Simulation summary

Calculations on the (100) surface of Pu2Ni2In in P4/mbm (10.6 Å film) with DFT-r2SCAN (remark: not the ground state) yield a mean density of states in a window of roughly ±0.2 eV centred on EF of 1.286 states/eV per atom, a spin polarization near the Fermi level of 58.85 % and a largest local spin magnetic moment μ_spin of 5.352 μB. Calculations on a (100) thin film of ScNiC2 (around 8 angstroms thick, outermost nickel swapped out for copper) with DFT-HSE06 yield a mean density of states in a window of roughly ±0.2 eV centred on EF of 0.274 states/eV per atom, a spin polarization near the Fermi level of 16.95 % and a largest local spin magnetic moment μ_spin of 0.098 μB. Calculations on In substituting for Ti in ZnTiN2 in Pna21 (1 in 8) with PET-OMat-S (machine-learned potential) yield a substitutional energy of 4.75 eV. With AM05, we obtain for Ti substituting for Ta in TaAu4 in C2/m (1 in 6) a mean density of states in a window of roughly ±0.4 eV centred on EF of 0.677 states/eV per atom. Calculations on the (100) surface of Hg2SeTe in Pmn21 (9.0 Å film) with DFT-PBEsol yield an electron affinity χ of 4.50 eV. Calculations on the (110) surface of ZrTa3Ga2 in Fmm2 (4.5 Å film) with DFT-r2SCAN yield a mean density of states in a window of roughly ±0.2 eV centred on EF of 0.719 states/eV per atom. With rVV10, we obtain for a neutral native S interstitial in Pt3S2Se2Te2 in No. 8 (36-site supercell, all Δμ = 0 relative to the elemental phases) (remark: doubtful: it relaxed to a cell whose proportions differ from the given one's by over 8%) a defect formation energy of 1.39 eV. With DFT-r2SCAN, we obtain for an Ag atom occupying a Rh lattice site in La2Rh3Au in No. 166 (1 out of 12) a mean density of states in a window of roughly ±0.4 eV centred on EF of 0.627 states/eV per atom.